Computed values

| crystal | space group | functional | calculated minimum direct energy gap [eV] |
|---|---|---|---|
| Sn2PtSe6 | P-3m1, trigonal | HSE | 1.671 |